Computed values

| Compound | Case | Functional | Remark | Intensity-weighted band center in the harmonic approximation [cm-1] |
|---|---|---|---|---|
| a-SiO2 (4.1 OH/nm²) | band of the antisymmetric C-H stretch of CH2 bonded to C and N (2 modes per cell) at the reacting site after the step O-H* + SiMe3(NEt2) → O-SiMe2(NEt2)* + CH4, 1.5 nm² supercell | rev-vdW-DF2 | such values missed their lab check in r2SCAN+rVV10; one small patch, and a learned potential made the glass; the product may have lower forms | 2964 |